Calculated properties

| compound | system | functional | remark | transition level above valence band of bixbyite In2O3 (+2/+1) [eV] |
|---|---|---|---|---|
| interstitially incorporated O close to where an amorphous Al₂O₃ film meets bixbyite-phase In₂O₃(001) | 7.5 Å into the bixbyite In2O3 from interface 1, bonded to 1 In + 2 O at charge +2, bonded to 4 In at charge -2 | TASK | one site in one model; one charge is only metastable; not converged with the cell's size; the same calculation in HSE06 missed its lab check | -0.11 |